Calculated properties

Within r2SCAN, Si:Sb (Fd-3m, [Sb] = 9.2×10²⁰ cm⁻³, 1.85% of Si sites) (neutral dopants arranged periodically, fixed undoped r2SCAN cell, without spin-orbit interaction) (remark: not checked against measurements) is found to have a Fermi level above the conduction band edge (undoped host with as many electrons in rigid bands) of 0.260 eV and a density of states at the Fermi level (undoped host with as many electrons in rigid bands) of 6.4e+21 per eV per cm³.